Simulation summary

Within HSE06, an O vacancy with 2 N in place of 2 O beside it near the interface of amorphous SiO2 on amorphous InGaZnO4 (0.7 Å into the amorphous InGaZnO4 from interface 2) (remark: one site in one model; its depth differs with its charge; this method missed its lab check) is found to have an isotropic HFCC (14N) of the atom with the largest spin population, charge state +1 of 29.0 MHz.
Within HSE06, Ga at the Si site near the Si3N4-on-Al0.25Ga0.75N polar-face interfaces (1.9 Å into the amorphous Si3N4 from interface 1, the metal face, (0001), of Al0.25Ga0.75N against Si3N4, at a site bonded to 4 N) (remark: one site in one model; the defect moves or rebonds away from this site; this method missed its lab check) is found to have an isotropic HFCC (14N) of the atom with the largest spin population, charge state 0 of 35.0 MHz.